Computed values

F7 Sn1 Y1 (P2<sub>1</sub>) | LDA | calculated widest gap near the Fermi level: 5.066 eV | calculated gap between filled and empty levels: 5.066 eV